Calculated properties

- cubic ZnGa<sub>2</sub>O<sub>4</sub>(100) grown on cubic Ir(100): r2SCAN+rVV10 (remark: this method missed its lab check) static permittivity of the film's bulk crystal along the normal 10.5, electronic permittivity of the film's bulk crystal along the normal 3.87
- hexagonal BN(0001) grown on cubic CoSi<sub>2</sub>(111): r2SCAN+rVV10 (remark: this method missed its lab check) static permittivity of the film's bulk crystal along the normal 3.34, electronic permittivity of the film's bulk crystal along the normal 2.77
- R-3c Ga2O3(0001) on P63/mmc Co(0001): r2SCAN+rVV10 (remark: this method missed its lab check) static permittivity of the film's bulk crystal along the normal 17.9, electronic permittivity of the film's bulk crystal along the normal 3.95
- tetragonal ZrSiO<sub>4</sub>(110) grown on hexagonal Ti(10-10): r2SCAN+rVV10 (remark: this method missed its lab check) static permittivity of the film's bulk crystal along the normal 12.5, electronic permittivity of the film's bulk crystal along the normal 3.83
- cubic C(100) grown on cubic Ir(100), which rearranged: r2SCAN+rVV10 (remark: this method missed its lab check) static permittivity of the film's bulk crystal along the normal 5.79, electronic permittivity of the film's bulk crystal along the normal 5.79
- rhombohedral YOF(0001) grown on cubic Nb(100): r2SCAN+rVV10 (remark: this method missed its lab check) static permittivity of the film's bulk crystal along the normal 11.3, electronic permittivity of the film's bulk crystal along the normal 3.11
- SiO<sub>2</sub>(001) [I-42d] (distorted by relaxation) grown on tetragonal WSi<sub>2</sub>(001): r2SCAN+rVV10 (remark: this method missed its lab check) static permittivity of the film's bulk crystal along the normal 4.02, electronic permittivity of the film's bulk crystal along the normal 2.21
- cubic CaF<sub>2</sub>(111) grown on single-layer GaSe: r2SCAN+rVV10 (remark: this method missed its lab check) static permittivity of the film's bulk crystal along the normal 7.05, electronic permittivity of the film's bulk crystal along the normal 2.20
- cubic LaAlO<sub>3</sub>(110) (distorted by relaxation) grown on cubic Mo(110): r2SCAN+rVV10 (remark: this method missed its lab check) static permittivity of the film's bulk crystal along the normal 29.5, electronic permittivity of the film's bulk crystal along the normal 4.48
- cubic MgAl<sub>2</sub>O<sub>4</sub>(100) grown on cubic Rh(100): r2SCAN+rVV10 (remark: this method missed its lab check) static permittivity of the film's bulk crystal along the normal 7.88, electronic permittivity of the film's bulk crystal along the normal 2.94
- tetragonal ZrO<sub>2</sub>(001) grown on tetragonal MoO<sub>2</sub>(001): r2SCAN+rVV10 (remark: this method missed its lab check) static permittivity of the film's bulk crystal along the normal 18.1, electronic permittivity of the film's bulk crystal along the normal 4.73
- cubic SrF<sub>2</sub>(111) grown on single-layer ZrS<sub>2</sub>: r2SCAN+rVV10 (remark: this method missed its lab check) static permittivity of the film's bulk crystal along the normal 6.49, electronic permittivity of the film's bulk crystal along the normal 2.18
- trigonal SiO<sub>2</sub>(10-10) grown on hexagonal MoN(11-20): r2SCAN+rVV10 (remark: this method missed its lab check) static permittivity of the film's bulk crystal along the normal 4.51, electronic permittivity of the film's bulk crystal along the normal 2.43
- R-3m YOF(0001) on Fm-3m ZrN(100): r2SCAN+rVV10 (remark: this method missed its lab check) static permittivity of the film's bulk crystal along the normal 11.3, electronic permittivity of the film's bulk crystal along the normal 3.11
- rhombohedral YOF(01-12) grown on cubic Fe(110): r2SCAN+rVV10 (remark: this method missed its lab check) static permittivity of the film's bulk crystal along the normal 12.1, electronic permittivity of the film's bulk crystal along the normal 3.31
- orthorhombic SrZrO<sub>3</sub>(010) grown on cubic Ir(100): r2SCAN+rVV10 (remark: this method missed its lab check) static permittivity of the film's bulk crystal along the normal 36.0, electronic permittivity of the film's bulk crystal along the normal 4.25
- tetragonal TeO<sub>2</sub>(101) grown on hexagonal Co(10-11): r2SCAN+rVV10 (remark: this method missed its lab check) static permittivity of the film's bulk crystal along the normal 21.9, electronic permittivity of the film's bulk crystal along the normal 5.22
- tetragonal LaOCl(001) grown on cubic Au(100): r2SCAN+rVV10 (remark: this method missed its lab check) static permittivity of the film's bulk crystal along the normal 10.5, electronic permittivity of the film's bulk crystal along the normal 3.95
- P42/nmc ZrO2(100), distorted by relaxation, on Fm-3m Ag(110): r2SCAN+rVV10 (remark: this method missed its lab check) static permittivity of the film's bulk crystal along the normal 65.0, electronic permittivity of the film's bulk crystal along the normal 5.29
- cubic HfO<sub>2</sub>(111) (distorted by relaxation) grown on cubic Pd(111): r2SCAN+rVV10 (remark: this method missed its lab check) static permittivity of the film's bulk crystal along the normal 31.9, electronic permittivity of the film's bulk crystal along the normal 4.93
- cubic La<sub>2</sub>Hf<sub>2</sub>O<sub>7</sub>(110) grown on cubic NiSi<sub>2</sub>(110): r2SCAN+rVV10 (remark: this method missed its lab check) static permittivity of the film's bulk crystal along the normal 24.9, electronic permittivity of the film's bulk crystal along the normal 4.33
- orthorhombic YF<sub>3</sub>(010) grown on tetragonal WSi<sub>2</sub>(101): r2SCAN+rVV10 (remark: this method missed its lab check) static permittivity of the film's bulk crystal along the normal 8.93, electronic permittivity of the film's bulk crystal along the normal 2.59
- R-3c LaAlO3(01-12) on Im-3m Ta(100): r2SCAN+rVV10 (remark: this method missed its lab check) static permittivity of the film's bulk crystal along the normal 25.7, electronic permittivity of the film's bulk crystal along the normal 4.44
- P63mc AlN(11-20) on P4/mmm TiAl(101): r2SCAN+rVV10 (remark: this method missed its lab check) static permittivity of the film's bulk crystal along the normal 7.74, electronic permittivity of the film's bulk crystal along the normal 4.19
- cubic BaZrO<sub>3</sub>(100) grown on tetragonal WSi<sub>2</sub>(101): r2SCAN+rVV10 (remark: this method missed its lab check) static permittivity of the film's bulk crystal along the normal 50.1, electronic permittivity of the film's bulk crystal along the normal 4.51
- rhombohedral Al<sub>2</sub>O<sub>3</sub>(0001) grown on hexagonal Ru(0001): r2SCAN+rVV10 (remark: this method missed its lab check) static permittivity of the film's bulk crystal along the normal 11.2, electronic permittivity of the film's bulk crystal along the normal 3.08
- monoclinic ScAl<sub>3</sub>N<sub>4</sub>(010) grown on cubic Al(111): r2SCAN+rVV10 (remark: this method missed its lab check) static permittivity of the film's bulk crystal along the normal 9.08, electronic permittivity of the film's bulk crystal along the normal 4.82
- tetragonal ZrO<sub>2</sub>(001) (distorted by relaxation) grown on cubic TaN(100): r2SCAN+rVV10 (remark: this method missed its lab check) static permittivity of the film's bulk crystal along the normal 18.1, electronic permittivity of the film's bulk crystal along the normal 4.73
- R-3c Ga2O3(0001) on P63/mmc Ti(0001), which rearranged: r2SCAN+rVV10 (remark: this method missed its lab check) static permittivity of the film's bulk crystal along the normal 17.9, electronic permittivity of the film's bulk crystal along the normal 3.95
- Pbca HfO2(011) on I41/amd Mo2N(101), which rearranged: r2SCAN+rVV10 (remark: this method missed its lab check) static permittivity of the film's bulk crystal along the normal 19.6, electronic permittivity of the film's bulk crystal along the normal 4.79
- Cm ScAl3N4(010) on Fm-3m Ag(111): r2SCAN+rVV10 (remark: this method missed its lab check) static permittivity of the film's bulk crystal along the normal 9.08, electronic permittivity of the film's bulk crystal along the normal 4.82
- SiO<sub>2</sub>(001) [P4<sub>1</sub>2<sub>1</sub>2] grown on W(100) [Im-3m]: r2SCAN+rVV10 (remark: this method missed its lab check) static permittivity of the film's bulk crystal along the normal 3.85, electronic permittivity of the film's bulk crystal along the normal 2.24